Simulation summary

r²SCAN run on Ga₂Rh₄MgSc (P4/mmm, tetragonal) finished: Sc 3d PDOS at EF (states/eV/Sc atom) = 0.18, Rh 4d PDOS at EF (states/eV/Rh atom) = 0.26, Ga 4s PDOS at EF (states/eV/Ga atom) = 0.032, Ga 4p PDOS at EF (states/eV/Ga atom) = 0.14
r2SCAN shifted to the HSE06 gap run on OsLi₃Cl₈ (C222, orthorhombic) finished: calculated optical absorption onset relative to Eg = 0.04 eV, threshold energy for direct absorption of 10 per micrometer = 1.89 eV, coefficient of direct absorption for 589 nm light = 13 per μm, ideal solar cell efficiency for a 0.5 μm thick absorber with direct absorption only = 29.3 %